Task: estimate the rev-vdW-DF2//r2SCAN+rVV10 result for the reaction Al(HCOO)* + F* + HCOOH(g) → Al(HCOO)2* + HF(g) at a top Al atom (originally bonded to 2 O and 2 F) on amorphous Al2O3 (7.2 F nm⁻²) (in-plane supercell area: 1.11 nm2) (remark: not checked against measurements; a state may be metastable; one patch of a glass that a learned potential made; the surface is metastable, as it has a lower form).
Answer: ligand-uptake reaction energy 0.16 eV

Task: estimate the r2SCAN+rVV10 result for one Ne atom in fluorosilicate glass (SiOF) with 7% F (modelled as Si36F8O68) (at one cell's bottleneck, in a ring of 11 Si and 11 O atoms, centred 2.17 Å from the nearest atom of the undisturbed glass, closest contact Ne to O 2.53 Å) (remark: not checked against measurements; the glass is a bond-switching model).
Answer: permeation barrier (highest point on the lowest-barrier path through the glass, relative to the free gas) 0.16 eV, activation energy for diffusion, from the most stable site to the top of the easiest path through the glass 0.31 eV and zero-point energy correction to the permeation barrier 0.02 eV

Q: What does scalar-relativistic r2SCAN give for an isolated pair of neutral Zr and Au atoms (lowest electronic state found, spin-unrestricted)?
A: The excess of α over β electrons at an interatomic distance of 1.4 Å is 3, the excess of α over β electrons at an interatomic distance of 1.5 Å is 3, the excess of α over β electrons at an interatomic distance of 1.6 Å is 3, the excess of α over β electrons at an interatomic distance of 1.8 Å is 3, the excess of α over β electrons at an interatomic distance of 2 Å is 3 and the excess of α over β electrons at an interatomic distance of 2.2 Å is 3.

Q: What does r2SCAN on HSE06 geometries give for N on C's site next to a vacancy of Si in 4H-SiC (P63mc) (4H polytype, charge -2, spin 1/2, on the hexagonal site of C and the quasi-cubic site of Si, about C1 symmetry, nucleus: Si with 4 C at 1.84 to 1.90 Å, 1.84 Å from the atom with the most spin) (remark: the isotropic part lacks core polarization)?
A: The isotropic HFCC of ²⁹Si is 30.3 MHz and the ²⁹Si dipolar hyperfine coupling T (A∥ = a_iso + 2T) is 1.22 MHz.

Q: What does HISS give for an O vacancy near the interface of amorphous SiO2 on amorphous InGaZnO4 (model 2) (4.4 Å into the amorphous SiO2 from interface 2, at a site bonded to 2 Si) (remark: one site in one model; shallow levels aren't counted)?
A: The thermodynamically stable charge state with EF at the valence band maximum of amorphous InGaZnO4 is 2 e and the equilibrium defect charge in the n-type limit, EF = EC of amorphous InGaZnO4 is 0.00 e.

Task: estimate the transition-state theory on optB88-vdW//r2SCAN+rVV10 result for the reaction Hf(NMe2)4 → C8H23HfN4* + H* (by C-H scission; Hf(NMe2)4 = tetrakis(dimethylamido)hafnium) at a full inhibitor layer of HCOOH (bound by HCOOH → CHO2* + ½ H2; 7.6 per nm²) on clean Ru(0001) surface (1.57 nm² periodic slab, gas held at 10 Pa) (remark: not checked against measurements; assumes that the H is carried off; the inhibitors move aside, over an unknown barrier; with estimated vibrations).
Answer: log₁₀ of the net reaction rate per surface site (s⁻¹) at 150 °C, side reactions ignored -5.7, log₁₀ of the net reaction rate per surface site (s⁻¹) at 250 °C, side reactions ignored -5.9 and log₁₀ of the net reaction rate per surface site (s⁻¹) at 350 °C, side reactions ignored -6.0

Q: What does DFT (PBEsol) give for F at the Σ3 (112)[1-10] symmetric tilt grain boundary in bcc W (one solute atom per 0.74 nm²) (remark: the same calculation in r2SCAN missed its lab check)?
A: The segregation energy at the most stable site, relative to a substitutional site in bulk W (negative = favorable segregation) is -1.02 eV.

Task: estimate the HISS + one-dimensional multiphonon theory with HSE06 coupling result for Au on Si's site next to Sb on Si's site in diamond cubic Si (Fd-3m) (net spin 2 μB at charge 0 and 1 μB at charge -1) (remark: the spin is unsure; from an extrapolated curve; other routes probably dominate; such values missed their lab check badly, and real capture can be far faster).
Answer: direct multiphonon hole capture cross-section at room temperature, charge state -1 2.3e-24 cm²

Q: What does B3LYP-D4/C-PCM give for the second intermediate in the aqueous oxidation of the Ge-Si bond of Ge(SiH3)(OH)2-SiH3 (a cluster model of SiGe) by peracetic acid (3 further explicit waters, etchant at 1 mol/L, multistep oxidation; at this point: with the bond whole)?
A: The r(Ge–Si_leaving) is 2.479 Å.

Q: What does transition-state theory on r2SCAN+rVV10 (no better than guessing on published processes) give for the initial uptake of tricarbonyl(trimethylenemethane)ruthenium after the inhibitor N,N-dimethylaniline (100 Pa; a layer with a one-molecule gap in each cell wherever it stays) on bare TiN(100) versus amorphous SiO2 with 4.1 OH per nm² (precursor at 10 Pa) (remark: this method missed its lab check on sticking probabilities; first steps on ideal surfaces, not a film's selectivity; one patch of a glass that a learned potential made; the reference surface relaxed to a lower form; the slab has a lower form; this approach missed its lab check on selectivity)?
A: The lg of the uptake rate on TiN(100) relative to that on SiO2, at 150 °C is 7.2.

Q: What does transition-state theory on HSE06-D3(BJ)//r2SCAN+rVV10 give for bis(dimethylamino)dimethylsilane adsorbed on amorphous SiO2 with 4.1 OH per nm² (1.45 nm² cell, gas at 10 Pa) (remark: not checked against measurements; one patch of a glass that a learned potential made; the slab has a lower form)?
A: The log10 θ_mol,eq (fractional, non-reactive) at 250 °C is -4.3.

Q: What does RPBE on r2SCAN geometries give for a Pt substitutional on C (Pt_C) in C1 Ti1 (Fm-3m, No. 225) (element-rich limits at μi = μi(pure element) or where a vacancy formation energy reaches zero, other compounds neglected) (remark: not checked against measurements)?
A: The solution energy of Pt under Ti-rich conditions, relative to bulk Pt is 3.99 eV and the solution energy of Pt under C-rich conditions, relative to bulk Pt is 4.49 eV.

Task: estimate the r2SCAN+rVV10 result for tetragonal (P42/nmc) HfO2 with La on 6.25% of the cation sites and compensating vacancies on 1.56% of the O sites (clamped to the polar phase's (111) plane at +2% biaxial strain, in its own lowest orientation, one quasi-random Hf30La2O63 cell) (remark: not checked against measurements; the tetragonal cell is distorted, and is tetragonal only on average).
Answer: shortest pseudocubic lattice parameter 5.122 Å, intermediate edge length of the pseudocubic cell 5.140 Å and max(apc, bpc, cpc) 5.219 Å

Q: What does r2SCAN + Landauer transport give for the W(110)/TiN/W(110) heterostructure with bcc W and a melt-and-quench TiN layer of about 10 Å (arithmetic mean of 3 small samples, bottom-up order, close-packed directions of the two crystals parallel) (remark: this method missed its lab check on sharp joins of pure metals; a learned potential made the glass; the film is partly ordered)?
A: The resistance-area product is 4.56 fΩ m².

Q: What does LAK on r2SCAN geometries give for an O vacancy (charge +1; the missing O was bonded to 2 In and 2 Zn; nearest metals Zn at 1.8 Å, In at 2.0 Å, Zn at 2.1 Å, In at 2.4 Å and Ga at 3.4 Å) in a-InGaZnO4 (cooling rate 270 K/ps) (remark: not checked against measurements; a learned potential made the glass; it may ionize in a larger cell; this form is never the stable one in HSE06)?
A: The rms width of the whole ESR spectrum from In, Ga and H hyperfine coupling is 229.8 mT, the root-mean-square width of the entire electron spin resonance spectrum arising from indium, gallium and hydrogen hyperfine interactions (neglecting the nucleus that broadens it most) is 30.6 mT and the unpaired-spin participation ratio relative to the cell size (about 170 atoms) is 0.081.

Task: estimate the r2SCAN+rVV10 result for europium-doped Hf0.5Zr0.5O2 in the polar Pca2_1 phase, Eu on 18.8% of cation sites with compensating V_O on 4.69% of O sites (zero external stress, random alloy modelled by one Hf13Zr13Eu6O61 SQS) (remark: not checked against measurements; the polar phase is strongly distorted; a more distorted form of the stress-free polar phase is lower).
Answer: ⟨ε∞⟩ 4.71

Q: What does DD-PBE0 give for the O-site Cl dopant in amorphous InGaZnO (In/Ga/Zn = 1/4/1) (O site originally coordinated by Ga (1.91 Å), Zn (1.92 Å) and In (2.44 Å)) (remark: a learned potential made the glass; not checked against measurements; one site in one model)?
A: The ΔE for filling V_O with ½Cl2 (q = 0 → +1, EF = E_CBM, negative if favorable) is -2.06 eV and the ΔE for filling V_O with ½Cl2 (q = +2 → +1, EF = E_CBM, negative if favorable) is -2.70 eV.

Q: What does HSE06 + Boltzmann transport with a constant mean free path give for La1 Sn1 (Cmcm, No. 63) (r2SCAN cell and atomic positions, with b > a > c) (remark: the same calculation in r2SCAN missed its lab check; so anisotropic that a polycrystal's value can lie far from the mean)?
A: The apparent carrier concentration from the magnitude of the mean Hall coefficient at 295 K is 1.85 ×10²² cm⁻³ and the Hall mobility μH at 295 K per nanometer of mean free path is 1.44 cm²/Vs.

Task: estimate the r2SCAN meta-GGA result for a Ga atom (with a share of the trapped electrons; neighbours O at 1.88, 1.91 and 1.95 Å; nearest metal Ga at 2.56 Å; 1.7 Å from the defect) at an O vacancy (charge 0; the missing O was bonded to 1 In and 2 Ga; nearest metals Ga at 1.7 Å, Ga at 1.7 Å, In at 2.5 Å, In at 2.9 Å and Ga at 3.2 Å) in amorphous oxide of In and Ga in the atomic ratio 1:1 (remark: such values missed their lab check; a learned potential made the glass).
Answer: C_Q(⁷¹Ga) 19.0 MHz and electric-field-gradient (EFG) asymmetry η 0.72

Task: estimate the CCSD(T)//ωB97X-D3(BJ) result for the reaction SeCl(g) → Se(g) + Cl(g) (remark: not checked against measurements).
Answer: bond dissociation energy D_0 2.60 eV

Q: What does r2SCAN meta-GGA give for Re at the Σ5 (001) twist grain boundary in bcc Mo (substituting on the most open Mo site, one solute atom per 0.99 nm²) (remark: this method missed its lab check)?
A: The impurity segregation energy with respect to the substitutional position in bulk Mo (negative = attractive) is -0.03 eV.

Q: What does r2SCAN meta-GGA give for an O substitutional on As (O_As) in cubic AlAs (q = +1)?
A: The mean Bader charge on 3 Al atoms at 1.9 Å from the defect centre is 2.08 e, the mean Bader charge on 3 As atoms at 3.5 Å from the defect centre is -1.99 e, the Bader charge of one Al atom 3.6 Å from the defect center is 1.90 e, the mean Bader charge on 6 As atoms at 3.9 Å from the defect centre is -1.96 e, the mean Bader charge on 2 Al atoms at 4.3 Å from the defect centre is 1.99 e and the mean Bader charge on 3 As atoms at 4.6 Å from the defect centre is -1.99 e.

Task: estimate the r2SCAN-D4//PBE0-D3(BJ) result for the gas-phase reaction Pb(OiPr)2 → PbH(OiPr) + Me2CO (remark: not checked against measurements; the saddle lies below the separated products).
Answer: single-step barrier height in enthalpy at 298 K 84.6 kJ/mol

Task: estimate the HSE06 ΔSCF result for a Si atom (bonded to 3 N at 1.71 to 1.74 Å and 1 Si at 2.41 Å; 2.0 Å from the defect's centre; 0.7 Å into the amorphous Si3N4 from the interface at the N face (000-1) of Al0.25Ga0.75N) at an N vacancy (charge -1; 1.4 Å into the amorphous Si3N4 from the interface at the N face (000-1) of Al0.25Ga0.75N) in a stack of Si3N4/Al0.25Ga0.75N (polar faces) (remark: atoms' shifts narrowly missed their lab check; one small model of the interface; the frozen core made Si's shifts 12% too large in test molecules).
Answer: Si 2p binding energy shift relative to the average inside the defect-free amorphous Si3N4 -1.37 eV